First-principles data

HfAs2O6F2 in P-3m1; DFT (PBEsol); electron effective mass m* 0.53 m_e
Cd$_{7}$S$_{5}$Te$_{2}$ in No. 160; DFT (r2SCAN) (remark: doubtful: the gap is so narrow that the bands may be inverted); electron effective mass m* 0.11 m_e
AgAsO$_{3}$ in No. 12; r2SCAN-L; electron effective mass m* 0.26 m_e
SbAsSe$_{3}$ in No. 12; rVV10 (remark: doubtful: the gap is so narrow that the bands may be inverted); electron effective mass m* 0.11 m_e
LiGaC in No. 216; DFT (r2SCAN); electron effective mass m* 0.29 m_e
Sc$_{2}$O$_{2}$Se in No. 164; WC; electron effective mass m* 0.72 m_e
SnSi5N8 in Pm; DFT (PBEsol); electron effective mass m* 0.51 m_e
Ca2HfS4 in I4/mmm; optPBE-vdW; electron effective mass m* 0.27 m_e
Zn$_{3}$CdSSe$_{2}$Te in No. 8; DFT (r2SCAN); electron effective mass m* 0.13 m_e
Cu$_{2}$GeS$_{3}$ in No. 36; DFT (r2SCAN); electron effective mass m* 0.15 m_e
Ba$_{2}$CdH$_{6}$ in No. 164; WC+SOC; electron effective mass m* 0.35 m_e
HfPtO$_{4}$ in No. 109; DFT (r2SCAN); electron effective mass m* 1.03 m_e
NaLi$_{3}$B$_{2}$F$_{10}$ in No. 12; r2SCAN+D3(BJ); electron effective mass m* 0.68 m_e
CaSn2S3 in I4/mmm; MN15-L (remark: doubtful: the gap is so narrow that the bands may be inverted); electron effective mass m* 0.18 m_e
Al5P2AsSb2 in R3m; DFT (r2SCAN); electron effective mass m* 0.35 m_e
ZnPb$_{3}$Te$_{4}$ in No. 160; optPBE-vdW; electron effective mass m* 0.57 m_e
ZrHfGeS$_{6}$ in No. 156; MVS; electron effective mass m* 0.50 m_e
LiAgSe in No. 67; r2SCAN-L; electron effective mass m* 0.37 m_e
Na$_{2}$HfBr$_{2}$I$_{4}$ in No. 12; AM05; electron effective mass m* 1.25 m_e
Ga$_{2}$Sb$_{2}$Te$_{5}$Se in No. 8; DFT-LDA (remark: doubtful); electron effective mass m* 0.28 m_e
Cd$_{2}$Zn$_{2}$STe$_{3}$ in No. 25; DFT (r2SCAN); electron effective mass m* 0.11 m_e
HfZrN2O in I4mm; WC (remark: doubtful); electron effective mass m* 0.31 m_e
Pt$_{2}$P$_{3}$N in No. 4; HISS; electron effective mass m* 0.49 m_e
InScAl$_{3}$Sb$_{5}$ in No. 44; TM (remark: doubtful); electron effective mass m* 1.16 m_e